First-principles data

transition-state theory on optB88-vdW//r2SCAN+rVV10 gives the reaction Hf(NMe2)4 → C8H23HfN4* + H* (by C-H scission; Hf(NMe2)4 = tetrakis(dimethylamido)hafnium) at a full inhibitor layer of trimethoxy(propyl)silane (bound by Si(nPr)(OMe)3 → SiC5H13O2* + CH2O* + ½ H2; 2.0 per nm²), less one molecule per cell, on Mo(110) (clean surface) (1.54 nm² surface unit cell, gas-phase pressure of 10 Pa) (remark: not checked against measurements; with estimated vibrations) an activation energy for reaction out of the adsorbed state from the Arrhenius equation at 250 °C of 0.37 eV, a log10 of the rate constant from the adsorbed state in s⁻¹ at 250 °C of 9.6, a decadic logarithm of the reverse reaction rate constant, k in s⁻¹, at 250 °C of 2.6 and a log10 γ (γ = reaction probability per collision) at 250 °C of -4.0.
transition-state theory on rev-vdW-DF2//r2SCAN+rVV10 gives the reaction N-H* + MoCl5 → N-MoCl4* + HCl at a full inhibitor layer of 1,2,4-triazole (bound by triazole + NH2* → C2H2N3* + NH3; 3.4 per nm²), less one molecule per cell, on NH$_2$/NH-terminated amorphous Si$_3$N$_4$ (4.3 NH$_2$/nm², 4.3 NH/nm²) (1.16 nm² surface unit cell, gas-phase pressure of 10 Pa) (remark: not checked against measurements; an unconfirmed saddle; its edge-sharing tetrahedra may be unusually reactive; one patch of a glass that a learned potential made; the slab has a lower form; with estimated vibrations) an activation energy for reaction out of the adsorbed state from the Arrhenius equation at 400 °C of 1.55 eV, a log10 of the rate constant from the adsorbed state in s⁻¹ at 400 °C of 1.6, a decadic logarithm of the reverse reaction rate constant, k in s⁻¹, at 400 °C of 11.0 and a log10 γ (γ = reaction probability per collision) at 400 °C of -5.7.